| Formula | Symmetry | Case | Functional | Result |
|---|---|---|---|---|
| (111)-oriented orthorhombic Hf-Ga compound Hf₂Ga₃ surface | Fdd2 | Ga-terminated, with Ga and Hf beneath and, on the other side, HfGa-terminated, with Hf beneath | r²SCAN | mean surface energy 1.80 J/m²; mean tensile surface stress averaged over directions 1.9 N/m |
| (01-12)-oriented rhombohedral magnesium manganese indium selenide MgMnIn₄Se₈ surface | R3m | MnInSe₂-terminated, with 2 Se beneath and, on the other side, In-terminated, with In₂Se₂ beneath | r2SCAN+rVV10 | mean surface energy 0.66 J/m²; mean tensile surface stress averaged over directions 1.4 N/m |
| Er2Pd2In | P4/mbm | (100) surface, ending in In over Pd and, on the other side, ending in Pd over Er | r²SCAN | mean surface energy 1.37 J/m²; mean tensile surface stress averaged over directions 0.7 N/m |
| (001)-oriented monoclinic strontium aluminum oxide SrAl₂O₄ surface | P2₁ | AlO-terminated, with Al beneath and, on the other side, SrO-terminated, with SrO beneath | r²SCAN | mean surface energy 1.30 J/m²; filled surface states above valence top 1.06 eV; empty surface states below conduction bottom 0.13 eV; mean tensile surface stress averaged over directions -0.1 N/m |
| AgCuCdGeSe4 | I-4 | (103) surface, ending in Se over Ge and, on the other side, ending in Ag over Se | r2SCAN+rVV10 | mean surface energy 0.51 J/m²; mean tensile surface stress averaged over directions 0.7 N/m |
| (011)-oriented ferroelectric Sn₂P₂S₆ surface | - | terminated by half a plane of Sn, with S beneath | r²SCAN | mean surface energy 0.12 J/m²; mean tensile surface stress averaged over directions 0.1 N/m |
| Ta4Fe4Si7 | I4/mmm | (101) surface, ending in half a plane of Fe over Ta2Si2 and, on the other side, ending in half a plane of Fe over TaSi3 | r²SCAN | mean surface energy 2.40 J/m²; mean tensile surface stress averaged over directions 2.1 N/m |
| (001)-oriented orthorhombic Ca-Ni-Sn compound Ca₂NiSn₆ surface | Amm2 | terminated by 2 Sn, with 2 Sn and Ni beneath and, on the other side, Ca-terminated, with Sn beneath | r²SCAN | mean surface energy 0.46 J/m²; mean tensile surface stress averaged over directions 0.1 N/m |
| (100)-oriented monoclinic calcium iridium arsenide Ca₄Ir₈As₇ surface | P2₁/m | terminated by half a plane of Ca, with As beneath | r²SCAN | mean surface energy 1.05 J/m²; mean tensile surface stress averaged over directions 0.7 N/m |
| VRu2Ir | P1 | (1-10) surface, ending in VRu2Ir over VRu2Ir | r²SCAN | mean surface energy 2.61 J/m²; mean tensile surface stress averaged over directions 2.9 N/m |
| (110)-oriented tetragonal lead zirconium titanium oxide Pb₄ZrTi₃O₁₂ surface | I4mm | terminated by half a plane of O, with Pb beneath and, on the other side, terminated by half a plane of O, with Pb₂ZrTiO₂ beneath | r²SCAN | mean surface energy 1.00 J/m²; mean tensile surface stress averaged over directions -0.5 N/m |
| (010)-oriented orthorhombic PtP₂O₆ surface | Pmna | terminated by half a plane of Pt, with 2 O beneath | r²SCAN | mean surface energy 1.10 J/m²; mean tensile surface stress averaged over directions -1.0 N/m |
| (111)-oriented cubic U-V-Al compound UV₂Al₂₀ surface | Fd-3m | U-terminated, with 3 Al beneath and, on the other side, terminated by 3 Al, with 3 Al and 6 Al beneath | r²SCAN | mean surface energy 1.22 J/m²; mean tensile surface stress averaged over directions 2.0 N/m |
| (100)-oriented orthorhombic HfZr₂IrAu₂Al₃ surface | Amm2 | Au₂Al₃-terminated, with HfZr₂Ir beneath and, on the other side, HfZr₂Ir-terminated, with Au₂Al₃ beneath | r²SCAN | mean surface energy 2.17 J/m²; mean tensile surface stress averaged over directions 1.8 N/m |
| (100)-oriented cubic gadolinium boride GdB₆ surface | Pm-3m | Gd-terminated, with B beneath and, on the other side, B-terminated, with 4 B beneath | r²SCAN | mean surface energy 2.55 J/m²; mean tensile surface stress averaged over directions -1.3 N/m |
| (001)-oriented tetragonal copper chromium oxide CuCr₂O₄ surface | I4₁/amd | terminated by half a plane of Cu, with Cr₂O₄ beneath | r²SCAN | mean surface energy 1.25 J/m²; mean tensile surface stress averaged over directions 1.6 N/m |